First-principles data

(11-20)-oriented CsNdS2 surface (No. 166), 4.2 Å thin film / HLE17 / ionization potential 5.7 eV
kesterite Cu2ZnGeS4 (No. 82), gallium incorporated on the copper sublattice (Ga_Cu) (site 1 of 2), 1 in every 8 substituted / PBEsol / reflectance at 589 nm 27.86 % / refractive index at 589 nm 3.000 / refractive index at 193 nm 2.324 / extinction coefficient at 193 nm 2.133
(10-10)-oriented RhGe4 surface (No. 152), 3.6 Å thin film / WC / work function 4.6 eV
(110)-oriented ferroelectric orthorhombic HfO2 surface, 10.9 Å thin film / HLE16 / electron affinity 3.1 eV [lab value: HfO2 (phase not stated): electron affinity = 2.5 eV]
VCr2Fe6 (No. 71) / PBEsol (remark: doubtful) / net magnetic moment 1.2 μB per atom
CaCo2SiP (No. 107), rhodium incorporated on the cobalt sublattice (Rh_Co), 1 in every 10 substituted / LDA / density of states within about 0.4 eV of the Fermi level 0.628 states/eV per atom
Zr4Zn6AlSn5 (No. 69) / SevenNet-l3i5 (machine-learned potential) / shear modulus (Hill average) 19.24 GPa / Young's modulus (Hill average) 53.29 GPa / highest zone-centre vibration of the computed cell 228.2 cm⁻¹ / energy of mixing from Zr2Zn3Al3 and Zr2Zn3Sn3 in the Pmmm structure -4.949 meV/atom / Poisson's ratio (Hill average) 0.385 / longitudinal speed of sound in a polycrystal 3.735 km/s
(010)-oriented W4Mo4Cr surface (No. 69), 4.7 Å thin film / vdW-DF-C09 / theoretical band gap 0.0 eV
PtAgCu2 (No. 166) / r2SCAN / density of states within about 0.2 eV of the Fermi level 0.329 states/eV per atom
(100)-oriented SrMnSi surface (No. 129), 7.9 Å thin film / HSE06 / net magnetic moment 1.0 μB per atom
YbPtSb (F-43m), neutral Pt-on-Yb antisite, 24-atom cell / PBEsol / density of states within about 0.4 eV of the Fermi level 4.996 states/eV per atom
(11-20)-oriented PtPd3 surface (No. 187), 5.5 Å thin film / optB88-vdW / work function 5.3 eV
(10-10)-oriented Sc4Rh2CuZn surface (No. 166), 3.9 Å thin film / r2SCAN / mean distance to the nearest neighbour 2.579 Å / distance between the film's outermost nuclei 3.067 Å / shortest distance between two atoms 2.371 Å
Ge2SSe (No. 26) / rev-vdW-DF2 / lattice constant a 3.786 Å / lattice constant b 4.352 Å / lattice constant c 10.78 Å / density 4.793 g/cm³ / mean distance to the nearest neighbour 2.487 Å / mean spacing of the layers 5.388 Å
MgTe (R-3m), neutral Te vacancy, 28-atom cell / r2SCAN+D3(BJ) / theoretical widest gap near the Fermi level 2.014 eV / theoretical gap between filled and empty levels 2.014 eV [lab value: undoped MgTe (zincblende, F-43m): band gap = 3.4 eV (direct, low temperature)]
cubic double perovskite Sr2AlNbO6, phosphorus incorporated on the oxygen sublattice (P_O), 1 in every 24 substituted / r2SCAN+D3(BJ) / net spin moment of the cell 1 μB / largest spin moment on one atom 0.351 μB